MS0 run on potassium lithium scandium chloride K2LiScCl6 (space group #87) (remark: doubtful) finished: directional harmonic mean hole mass ⟨1/m_h*⟩⁻¹ = 2.008 m_0
r2SCAN+D4 run on AuRbS2Se (space group #15) (remark: doubtful) finished: directional harmonic mean hole mass ⟨1/m_h*⟩⁻¹ = 1.243 m_0
DFT-LDA run on CdGeNa2O4 (space group #82) finished: directional harmonic mean hole mass ⟨1/m_h*⟩⁻¹ = 2.787 m_0
HSE run on CsO8P2Ta (space group #12) (remark: doubtful) finished: directional harmonic mean hole mass ⟨1/m_h*⟩⁻¹ = 3.950 m_0
mTASK run on Cd3HgS4Se2Zn2 (space group #1) finished: directional harmonic mean hole mass ⟨1/m_h*⟩⁻¹ = 0.456 m_0
DFT-LDA run on cesium gold bromide Cs3Au2Br (space group #123) finished: directional harmonic mean hole mass ⟨1/m_h*⟩⁻¹ = 0.399 m_0
r²SCAN run on BiBrMgS2 (space group #12) finished: directional harmonic mean hole mass ⟨1/m_h*⟩⁻¹ = 1.445 m_0
r²SCAN run on Ba6PtS5 (space group C2/m) (remark: doubtful) finished: directional harmonic mean hole mass ⟨1/m_h*⟩⁻¹ = 0.983 m_0
PBEsol+D3 run on SSb2Se2 (space group #160) finished: directional harmonic mean hole mass ⟨1/m_h*⟩⁻¹ = 0.379 m_0
r2SCAN+D3(BJ) run on indium sulfide In2S3 (space group #36), free-standing 2D crystal, 2-layer-thick film finished: directional harmonic mean hole mass ⟨1/m_h*⟩⁻¹ = 1.786 m_0
r²SCAN run on CoCs2FS2 (space group #164) (remark: doubtful) finished: directional harmonic mean hole mass ⟨1/m_h*⟩⁻¹ = 2.558 m_0
r²SCAN run on Sr2CaAsPO8 (space group R3m) finished: directional harmonic mean hole mass ⟨1/m_h*⟩⁻¹ = 2.694 m_0
r²SCAN run on half-Heusler AsHfRh finished: directional harmonic mean hole mass ⟨1/m_h*⟩⁻¹ = 0.249 m_0
rVV10 run on AsClTe (space group #186), free-standing 2D crystal, 1 ML finished: directional harmonic mean hole mass ⟨1/m_h*⟩⁻¹ = 1.005 m_0
DFT-LDA run on ordered CaPb2Te0.5Se1.5S (space group #25) finished: directional harmonic mean hole mass ⟨1/m_h*⟩⁻¹ = 0.137 m_0
r2SCAN+D3(BJ) run on YHI2 (space group R3m) finished: directional harmonic mean hole mass ⟨1/m_h*⟩⁻¹ = 1.430 m_0, Voigt–Reuss–Hill shear modulus = 15.99 GPa, Hill-averaged Young's modulus = 39.71 GPa, elastic stiffness coefficient c11 = 84.98 GPa, elastic stiffness coefficient c12 = 21.25 GPa, elastic stiffness coefficient c13 = 5.74 GPa
GGA-PBEsol run on Ba2GeO2S2 (space group #11) (remark: doubtful) finished: directional harmonic mean hole mass ⟨1/m_h*⟩⁻¹ = 0.953 m_0
rev-vdW-DF2 run on Ge2SSe (space group P21/c) finished: directional harmonic mean hole mass ⟨1/m_h*⟩⁻¹ = 0.425 m_0
DFT-LDA run on yttrium bismuth molybdenum nitride YBiMo2N6 (space group #15) finished: directional harmonic mean hole mass ⟨1/m_h*⟩⁻¹ = 0.882 m_0
HSE run on ordered In0.8Ga0.2P0.8Sb0.2 (space group #44) (remark: doubtful) finished: directional harmonic mean hole mass ⟨1/m_h*⟩⁻¹ = 0.176 m_0
r²SCAN run on Al2Ga2In2N5P (space group #5) (remark: doubtful) finished: directional harmonic mean hole mass ⟨1/m_h*⟩⁻¹ = 0.877 m_0
r2SCAN+D3(BJ) run on Bi5S4SbTe5 (space group #8), free-standing 2D crystal, 2-layer-thick film (remark: doubtful) finished: directional harmonic mean hole mass ⟨1/m_h*⟩⁻¹ = 2.116 m_0
DFT-LDA run on Rb2Se2Te (space group #36) finished: directional harmonic mean hole mass ⟨1/m_h*⟩⁻¹ = 1.117 m_0
r2SCAN+D3(BJ) run on Pt2S3Se (space group C2/m), sheet, 2 layers finished: directional harmonic mean hole mass ⟨1/m_h*⟩⁻¹ = 0.875 m_0